MoH(CO)⁻ + CO⁺ ion-pair channel of gas-phase MoH(CO)2 under electron impact by B2GP-PLYP-D3(BJ)//ωB97X-D3(BJ) (remark: not checked against measurements; a ground state's spin is unsure; spin-contaminated) → thermodynamic threshold (T = 0 K) 15.20 eV
gas-phase DI process e⁻ + Mo(C2H4)(CO)2 → 2e⁻ + Mo(C2H4)(CO)⁺ + CO by r2SCAN-D4//ωB97X-D3(BJ) (remark: not checked against measurements; a ground state's spin is unsure) → thermodynamic threshold (T = 0 K) 9.10 eV